DFT results

| Formula | Space group | Case | Functional | Remark | Result |
|---|---|---|---|---|---|
| BaMg2 | P6_3/mmc | relaxed using the r2SCAN functional | r²SCAN + spin-orbit coupling | - | Sharvin conductance per unit area through the (0001) plane 0.172 ×10¹⁵ S/m²; Sharvin conductance per unit area through the (10-10) plane 0.366 ×10¹⁵ S/m²; Sharvin conductance per unit area through the (11-20) plane 0.375 ×10¹⁵ S/m²; Sharvin conductance per unit area through the (10-11) plane 0.337 ×10¹⁵ S/m² |
| gaseous TaO2Cl | - | name: chlorodioxotantalum | ωB97X-D3(BJ) | - | Ta Hirshfeld charge 0.98 e; Hirshfeld atomic charge of each O -0.40 e; Cl Hirshfeld charge -0.17 e |
| gas-phase reaction [Sr(Me-amd)2]2 → 2 Sr(Me-amd)2 | - | Me-amd: N,N'-dimethylacetamidinato | a collision-limit estimate on ωB97M-V//PBE0-D3(BJ) | not checked against measurements | log10 of the upper-bound first-order rate constant (s⁻¹) in the high-pressure limit at 200 °C -2.0; log10 of the upper-bound first-order rate constant (s⁻¹) in the high-pressure limit at 300 °C 1.7; log10 of the upper-bound first-order rate constant (s⁻¹) in the high-pressure limit at 400 °C 4.4 |
| WO2(C2H4)Cl/W(110) adsorption system | - | - | r²SCAN+rVV10//rev-vdW-DF2 | the same calculation in rev-vdW-DF2 missed its lab check; some starts fell apart, so it may be short-lived | formation energy referenced to solid W and gas-phase CH4, HCl, H2O and H2 -3.07 eV |
| gallium zinc oxide (amorphous, 5 Ga per 1 Zn) | - | Ga atom (bonded to 5 O; to 4 O without the defect; 3.42 Å from the defect) at interstitial H (charge -1; as H on metal; nearest metals Ga at 1.6 Å, Ga at 2.1 Å, Ga at 3.0 Å, Ga at 3.1 Å and Zn at 3.3 Å) | DFT-r2SCAN | such values missed their lab check; a learned potential made the glass; usually not the lowest form at this charge; includes a lasting rearrangement of the glass | NQCC C_Q for Ga-71 12.1 MHz; electric field gradient asymmetry parameter 0.77 |
| bare Ru(0001) versus amorphous Si3N4 with 4.3 NH2 and 4.3 NH per nm² | - | initial uptake of bis(ethylcyclopentadienyl)ruthenium after the inhibitor trimethylamine (100 Pa; a full layer wherever it stays), precursor pressure of 10 Pa | transition-state theory on r²SCAN+rVV10 (no better than guessing on published processes) | this method missed its lab check on sticking probabilities; first steps on ideal surfaces, not a film's selectivity; one patch of a glass that a learned potential made; the slab has a lower form; this approach missed its lab check on selectivity; uptake on Ru(0001) is rough; uptake on Si3N4 is rough | decadic logarithm of the uptake rate ratio r(Ru(0001))/r(Si3N4) at 150 °C 16.3; decadic logarithm of the uptake rate ratio r(Ru(0001))/r(Si3N4) at 250 °C 13.1; decadic logarithm of the uptake rate ratio r(Ru(0001))/r(Si3N4) at 350 °C 11.0 |
| the gas-phase silylation Pt(acac)2 + SiH4 → Pt(SiH3)(acac) + Hacac | - | Hacac: acetylacetone (enol), acac: acetylacetonate | transition-state theory with Eckart tunneling on PW6B95-D3(BJ)//ωB97X-D3(BJ) | not checked against measurements; a far lower saddle may exist | base-10 logarithm of the limiting high-pressure rate constant k∞ in cm³ molecule⁻¹ s⁻¹ at 100 °C -27.8; base-10 logarithm of the limiting high-pressure rate constant k∞ in cm³ molecule⁻¹ s⁻¹ at 200 °C -24.4; base-10 logarithm of the limiting high-pressure rate constant k∞ in cm³ molecule⁻¹ s⁻¹ at 300 °C -22.2; base-10 logarithm of the limiting high-pressure rate constant k∞ in cm³ molecule⁻¹ s⁻¹ at 400 °C -20.6 |
| amorphous SiO2 with 4.1 OH/nm² | - | reaction O-H* + MoO2Cl2 → O-MoO2Cl* + HCl at a full inhibitor layer of methanesulfonic acid (bound by MeSO3H + OH* → CH3SO3* + H2O; 3.4 per nm²), cell footprint 1.45 nm², gas pressure set to 10 Pa | transition-state theory on HSE06-D3(BJ)//r²SCAN+rVV10 | not checked against measurements; one patch of a glass that a learned potential made; the slab has a lower form; with estimated vibrations | log k (base 10, k in s⁻¹) for the surface reaction from the adsorbed state at 400 °C -4.1 |
| [Ca(OH)(H2O)6]+ in water | - | capped trigonal prismatic, singlet | ωB97M-V/SMD//B3LYP-D4 with 12 explicit outer waters | - | avg. total IAO charge on outer H₂O 0.18 e |
| the reaction Ru(C6H6)(chd)* + O* → Ru(C6H6)* + cyclo[CH(O)CH2CH2CHCHCH]* on Ru(10-15) | - | chd: 1,3-cyclohexadiene | rev-vdW-DF2 | this method missed its lab check; only an estimate, as no saddle converged | reaction barrier referenced to the separately adsorbed reactants 2.01 eV |
| monoclinic O2Zr | - | Va_Zr defect, M_tot = 0 μ_B at q = -2, M_tot = 1 μ_B at q = -3, metastable state at q = -2 | DFT-r2SCAN | one charge is never the lowest (negative U); one vibration describes it poorly; from an extrapolated curve; such values missed their lab check | Huang–Rhys factor S for relaxation in charge state -2 from the geometry of charge state -3 53; Huang–Rhys factor S for relaxation in charge state -3 from the geometry of charge state -2 130 |
| MgCl2(10-14) facet | - | reaction Mg* + Cl* + iPrOH(g) → Mg(OiPr)* + HCl(g) at a top Mg atom (originally bonded to 5 Cl), 1.56 nm² surface cell | rev-vdW-DF2//r²SCAN+rVV10 | not checked against measurements | ΔE_uptake of the ligand 0.32 eV |
| Co substituting for Al at the Σ3 (111)[1-10] symmetric tilt grain boundary in CsCl-type RuAl | - | GB solute coverage = 6.49 atoms nm⁻² | r²SCAN + Landauer transport | this method missed its lab check on pure metals' clean boundaries; what a magnetic solute adds depends strongly on the functional; may not be converged | excess specific resistance relative to the clean boundary 0.76 fΩ m²; specific resistance 2.26 fΩ m²; average probability of electron reflection 75.9 %; Landauer conductance per unit area 0.3352 ×10¹⁵ S/m² |
| Al(C2H5)I2 on Al-terminated Al3Ta(110) | - | - | rev-vdW-DF2 | - | ΔZPE of adsorption 0 eV; net charge of the adsorbed species by Bader analysis -0.83 e; adsorption-induced work function shift Δφ for a surface area of 1.4 nm² per adsorbate 0.31 eV; maximum harmonic vibrational wavenumber of the adsorbate 2968 cm^-1 |
| monoclinic As2Se3 | - | Si_i defect | r²SCAN+rVV10 | - | shortest Si–Se bond length, q = +2 2.27 Å; shortest Si–Se bond length, q = 0 2.27 Å |
| AlZr2 | I4/mcm | - | PBEsol + Boltzmann transport | the same calculation in r2SCAN missed its lab check; the mean free path is too short for Boltzmann transport to be reliable | ρa(673 K), phonon-limited 140 μΩ cm; ρc(673 K), phonon-limited 88.3 μΩ cm; direction-averaged phonon-limited resistivity at 673 K 117 μΩ cm |